Within PBEsol on HSE06 geometries, a technetium atom occupying a titanium lattice site in tetragonal strontium titanate in I4/mcm, no. 140 (charge +1, spin 1, about C1 symmetry, nucleus: Ti with 6 O at 1.89 to 2.01 Å, 3.91 Å from the atom with the most spin) (remark: not checked against measurements; some of the distortion may be the host's own) is found to have a nuclear quadrupole coupling constant CQ of ⁴⁷Ti of -4.54 MHz.